Simulation summary

The (001) surface of LiTlHgTe$_2$ (space group C2/m, monoclinic) (t$_{film}$ = 9.1 Å) was studied in HISS, where its calculated smallest direct gap equals 2.275 eV.
A sheet of Mo5Se8Te2 (space group Cm) (2 layers) was studied in HSE06, where its calculated smallest direct gap equals 1.800 eV.
Within PBEsol, the (110) surface of Li2BrI (space group I-42d) (4.3 Å film) (remark: doubtful: this method may have relaxed the cell to another structure than the given one) is found to have a calculated smallest direct gap of 4.710 eV.
Within HSE06, the (11$\bar{2}$0) surface of RbGaPH (space group P3m1, trigonal) (t$_{film}$ = 5.9 Å) is found to have a calculated smallest direct gap of 2.042 eV.
The (11-20) surface of ZnMoN2 (space group P63/mmc) (5.8 Å film) was studied in HISS, where its calculated smallest direct gap equals 1.094 eV.
Within mBEEF, a thin (111)-oriented layer of Fr$_2$PtI$_6$ (thickness: approx. 13 Å, indexing: ordered cell, substitution: Rb for outermost Fr) is found to have a calculated smallest direct gap of 1.241 eV.
Within r2SCAN+rVV10, the (10$\bar{1}$0) surface of Pb$_3$Sn$_3$S$_2$Se$_4$ (space group P$\bar{3}$m1, trigonal) (t$_{film}$ = 10.9 Å) is found to have a calculated smallest direct gap of 0.634 eV.
Within HSE06, the (001) surface of Ra$_2$GeO$_4$ (space group I4/mmm, tetragonal) (t$_{film}$ = 13.3 Å) is found to have a calculated smallest direct gap of 3.033 eV.
Within PBEsol, the (100) surface of BaSrZnP2 (space group Cmc21) (4.2 Å film) is found to have a calculated smallest direct gap of 1.010 eV.
RbHgF2Br (space group P21/m) was studied in r²SCAN, where its calculated smallest direct gap equals 2.903 eV.
SnGe3Se3Te (space group Cm) was studied in HSE06, where its calculated smallest direct gap equals 0.815 eV.
The (001) surface of orthorhombic CsO4I (space group Pnma) (21.6 Å film) was studied in HSE06, where its calculated smallest direct gap equals 4.824 eV.